Calculations on Al2InGaSe6 (P-3m1) with r2SCAN yield a D_calc of 4.881 g cm⁻³, an average nearest-neighbor distance of 2.521 Å, a length of lattice vector a of 3.858 Å, a unit cell dimension c of 18.80 Å and an Al-site bond length averaged over the 5 nearest neighbours of 2.706 Å.